Simulation summary

* TiMnAl2(110) slab [P4/mmm, tetragonal], 5.9 Å thick layer: DFT (PBEsol) density of states within about 0.2 eV of the Fermi level 0.927 states/eV per atom, spin polarisation near the Fermi level -11.26 %, largest spin moment on one atom 2.769 μB
* V9W(010) slab [P21/m, monoclinic], 6.3 Å thick layer: WC density of states within about 0.2 eV of the Fermi level 1.524 states/eV per atom
* Ta2NbWC4 [P4mm], (110) surface, 4.4 Å film: HSE06 hybrid DFT density of states within about 0.2 eV of the Fermi level 0.318 states/eV per atom
* AgCu(110) slab [P4/mmm, tetragonal], 4.1 Å thick layer: DFT (PBEsol) (remark: doubtful) density of states within about 0.2 eV of the Fermi level 0.247 states/eV per atom
* Pt3Sn [P63/mmc, hexagonal]: DFT-LDA density of states within about 0.2 eV of the Fermi level 0.597 states/eV per atom
* Sn2Te3 [R-3m, rhombohedral], freestanding sheet, 2L: DFT (PBEsol) (remark: doubtful) density of states within about 0.2 eV of the Fermi level 0.532 states/eV per atom
* Hf4MoPd [P4/mmm, tetragonal]: DFT (PBEsol) density of states within about 0.2 eV of the Fermi level 1.199 states/eV per atom
* ScPtAgZn [F-43m, cubic]: DFT (PBEsol) density of states within about 0.2 eV of the Fermi level 0.490 states/eV per atom, mean Fermi velocity 6.520 10⁵ m/s, shear modulus (Hill average) 29.29 GPa, Young's modulus (Hill average) 81.94 GPa, elastic constant C11 148.7 GPa, elastic constant C12 127.8 GPa
* In8Se(110) slab [I4/mmm, tetragonal], 16.0 Å thick layer: vdW-DF3-opt2 density of states within about 0.2 eV of the Fermi level 0.409 states/eV per atom
* SnGeSe3 [P-31m, trigonal], freestanding sheet, number of layers: 1: vdW-DF3-opt2 density of states within about 0.2 eV of the Fermi level 0.531 states/eV per atom
* SnTiNb2S8 [C2, monoclinic], freestanding sheet, 2L: r2SCAN+D3(BJ) density of states within about 0.2 eV of the Fermi level 0.397 states/eV per atom
* AgInBi [F-43m], (110) surface, 9.6 Å film: PBEsol+D3(BJ) (remark: doubtful) density of states within about 0.2 eV of the Fermi level 0.598 states/eV per atom